Calculated properties

Formula; System; Theory; Remark; Result
elementary step CH3CH2C* + * → CH3CHC* + H* on C54-TiSi2(111) with Si termination; -; rev-vdW-DF2; this method missed its lab check; activation energy (E_a) relative to the adsorbed reactant state 0.60 eV
monolayer In2S3 in the α-In2Se3 structure; in a form that is polar, but stacked as AbBaC, on the polar form's lattice; GGA-PBEsol; not checked against measurements; E − E_polar 6.29 meV per 5-atom cell
gaseous AlH2(thf); name: dihydrido(tetrahydrofuran)aluminium; ωB97M-V//ωB97X-D3(BJ); not checked against measurements; adiabatic electron affinity (anion is a weakly bound complex of fragments) 0.51 eV
monoclinic Hf0.5Zr0.5O2 of space group P21/c doped with La (3.12% of cation sites) and Al (3.12% of cation sites), compensated by vacancies on 1.56% of O sites; relaxed lattice parameters and positions (zero stress), one Hf15Zr15LaAlO63 SQS, no configurational averaging; r²SCAN; -; "average clamped static dielectric constant 19.6; lowest principal static κ at fixed strain 16.6; intermediate principal static dielectric constant at constant strain 20.6; maximum principal static dielectric constant, strain-clamped 21.5"